Simulation summary

When Ca2LaZn2Si2O8(AsO4) (I41/acd) is calculated with r²SCAN, the shear modulus is 62 GPa and the Young's modulus is 162 GPa.
We ran r²SCAN on RbZr₂S₃ (P3̄m1) and found that its shear modulus is 40 GPa and its Young's modulus is 103 GPa.
We ran r²SCAN on Mn₂Co₅Si₁₂ (P4/mmm) and found that its shear modulus is 118 GPa and its Young's modulus is 298 GPa.
When Se2S7 (P3121) is calculated with r2SCAN+rVV10, the shear modulus is 4 GPa and the Young's modulus is 11 GPa.
We ran r²SCAN on ThCu₂Zn₃ (P6/mmm) and found that its shear modulus is 57 GPa and its Young's modulus is 146 GPa.
We ran r²SCAN on Nd₃ZnAlO₇ (P6₃) and found that its shear modulus is 59 GPa and its Young's modulus is 155 GPa.
When Ti₄Ni₂N (Fd3̄m) is calculated with r²SCAN, the shear modulus is 96 GPa and the Young's modulus is 248 GPa.
We ran r²SCAN on CsEuF4 (Pnma) and found that its shear modulus is 27 GPa and its Young's modulus is 70 GPa.
We ran r²SCAN on Mn₃AlC (Pnma) and found that its shear modulus is 101 GPa and its Young's modulus is 246 GPa.
We ran r²SCAN on Ca2CrRe2O12 (C2/c) and found that its shear modulus is 24 GPa and its Young's modulus is 62 GPa.
When Ti₄Fe₃Hg₂ (I4/mmm) is calculated with r²SCAN, the shear modulus is 31 GPa and the Young's modulus is 84 GPa.
We ran r²SCAN on Mn₃GaC (Cmcm) and found that its shear modulus is 93 GPa and its Young's modulus is 227 GPa.